Calculations on orthorhombic Hf1 Nb2 O9 Pb3 (#65) with SCAN yield a density of states within about 0.4 eV of the Fermi level of 0.315 states/eV per atom.

With HSE06@PBE, we obtain for a free-standing 2D crystal of Sb2 Se2 Te1 (+1.6% in-plane biaxial strain) (remark: doubtful) an electron affinity of 4.74 eV.

With GGA-PBEsol, we obtain for orthorhombic Mo2 Ta1 Ti1 (#44) a density of states within about 0.2 eV of the Fermi level of 0.853 states/eV per atom and a mean Fermi velocity of 4.351 10⁵ m/s.

Calculations on Ca2TiMnO6 (Fm-3m) with HSE (remark: not the ground state) yield a net magnetic moment of 0.30 μB per atom.

With GGA-PBEsol, we obtain for orthorhombic Hf1 Nb1 Si4 Ti2 (#47) (-0.8% (100) biaxial strain) a lattice constant a of 3.654 Å, a lattice constant b of 4.384 Å, a lattice constant c of 7.527 Å, a density of 6.603 g/cm³, a mean distance to the nearest neighbour of 2.610 Å and a shortest distance from Hf to its first shell of neighbours of 2.673 Å.

With GGA-PBEsol, we obtain for Sr2MnTeO6 (I4/m) (remark: not the ground state) a net magnetic moment of 0.50 μB per atom.

Calculations on trigonal C1 Si1 Sn1 Zr1 (#156) with GGA-PBE yield a volume of 17.6 Å³ per atom.

Calculations on cubic Co2 Lu3 Sc1 (#227) with GGA-PBE yield a net magnetic moment of 0.00 μB per atom.